Formula & Symmetry & Functional & Bulk modulus K [GPa] \\
\hline
KNb3O8 & P21/m & r2SCAN+rVV10 & 70 \\
Mo$_2$NbB$_6$ & P6/mmm & r2SCAN meta-GGA & 307 \\
Au$_2$ZrMg & Fm$\bar{3}$m & DFT (PBE) & 116 \\
CoMnO3(OH) & Pm & r2SCAN+U & 195 \\